r2SCAN, of the electrons alone, at long wavelengths predicts that MgCdGeSe4 in #62 has a n of 2.622 and a double refraction of 0.147.
HSE06 predicts that CaPbTi2O6 in #26 has a calculated E_g of 3.25 eV.